At the mTASK level, Li2LaScTe4 [P2/m] (remark: doubtful) shows an average electron effective mass of 0.57 m_0.
At the r2SCAN meta-GGA level, PbMg4TeS2Se2 [Cm] shows an average electron effective mass of 0.50 m_0.
According to TM, Ag2Hf2NbPO10 [C2] has an average electron effective mass of 0.50 m_0.
At the HISS level, PbHg4Se4Te [I-4m2] shows an average electron effective mass of 0.13 m_0.
At the r2SCAN meta-GGA level, AuNbF6 [Fm-3m] shows an average electron effective mass of 0.85 m_0.
At the HSE06 hybrid DFT level, LiZnSeCl [R3m] shows an average electron effective mass of 0.21 m_0.
At the SCAN+rVV10 level, Cd4Zn2SeS3Te2 [C2] shows an average electron effective mass of 0.11 m_0.
According to DFT-LDA, RbLaO2 [P63/mmc] has an average electron effective mass of 0.48 m_0.
At the DFT-LDA level, Rb2Cu2TeSe [Amm2] shows an average electron effective mass of 0.29 m_0.
According to DFT (PBEsol), Ag2Bi2S3Se [C2] (remark: doubtful) has an average electron effective mass of 0.14 m_0.
According to mBJ, Be2Mg2SeTe3 [P-4m2] has an average electron effective mass of 0.40 m_0.
According to DFT (PBEsol), Ag2HgI4 [P-42m] has an average electron effective mass of 0.19 m_0.
According to mTASK, SnSbSe3 [R-3] (remark: doubtful: the gap is so narrow that the bands may be inverted) has an average electron effective mass of 0.11 m_0.
According to r2SCAN meta-GGA, Pb3STeSe [C2/m] (remark: doubtful) has an average electron effective mass of 0.16 m_0.
At the r2SCAN meta-GGA level, Cu2CoCrO4 [C2/m] (remark: doubtful) shows an average electron effective mass of 1.02 m_0.
At the SOGGA level, SrInGaSnO6 [R3] shows an average electron effective mass of 0.21 m_0.
According to DFT (PBEsol), BeMg2ZnSeTe3 [Amm2] has an average electron effective mass of 0.16 m_0.
At the rSCAN level, ScInN2 [P3m1] shows an average electron effective mass of 0.22 m_0.
According to r²SCAN+D3(BJ)-ATM, Rb3NaLiI5 [Imm2] has an average electron effective mass of 0.31 m_0.
At the HLE16 level, ordered Ga0.2Al0.8Sb [I-4m2] shows an average electron effective mass of 0.07 m_0.
At the r2SCAN meta-GGA level, HgAsP [R3m] shows an average electron effective mass of 0.25 m_0.
According to r²SCAN+D3(BJ), Rb3NbSe3Te [R3m] has an average electron effective mass of 1.22 m_0.
At the r2SCAN meta-GGA level, Cd3Nb2O8 [C2/m] shows an average electron effective mass of 0.69 m_0.
According to r2SCAN meta-GGA, Al3GaSi2O10 [Pnn2] has an average electron effective mass of 0.43 m_0.